DFT results

Compound & Space group & System & Method & Walk-off angle along the optimal phase-matching direction at 1064 nm [degrees] & Double refraction for 1064 nm light & Shortest phase-matching SHG output wavelength [nm] \\
\hline
Li$_3$B$_2$O$_4$F & P2$_1$, monoclinic & wavelength: 1064 & crystal optics for second-harmonic generation (r2SCAN's bands, shifted to HSE06's gap) & 2.5 & 0.097 & 173 \\